{"formula": "H-terminated Ge(110) (one H per surface Ge atom)", "case": "etch step (*Ge)(*GeH)2Ge• + Br2(g) → (*Ge)(*GeH)2GeBr + Br(g) (the dangling bond taking Br from Br2), in-plane cell area of 1.36 nm²", "xc": "HSE06-D3(BJ)//r2SCAN+rVV10", "remark": "not checked against measurements; its electronic state is in doubt", "E_des of the gaseous product [eV]": 0.44}
{"formula": "amorphous Y2O3", "case": "reaction Y-O + HCl → Y-Cl + H-O of one molecule with one Y-O bond, at one 2.22 Å bond picked as typical, with the attacked Y bonded to 6 O, and the leaving O to 4 Y at angles of 104°, 106° and 135° to the bond", "xc": "PBE0-D3(BJ) on r2SCAN+rVV10 geometries", "remark": "the same calculation in r2SCAN+rVV10 missed its lab check on reaction energies; a learned potential made the glass; other bonds change too; the search is unsure in glasses with a metal; the molecule falls apart with no barrier; the attacked bond doesn't fully break; counted from a lower form of the glass", "overall reaction energy from the free gas molecule and guest-free glass to the product (negative if downhill) [eV]": -0.73}